Compound, Symmetry, Method, Formation energy [eV atom⁻¹]
CuCdAlS₃, C222, HSE, -0.89